First-principles data

A neutral Nb vacancy (site 1 of 4) in Ti2Nb4CN5 in P1 (36-atom cell, from the pure elements) was studied in r2SCAN, where its energy of formation equals 1.24 eV.
Within PET-OMAD-S (machine-learned potential), a neutral Ag vacancy in BaSrPdAg in F-43m (32-atom cell, from the pure elements) is found to have an energy of formation of 0.23 eV.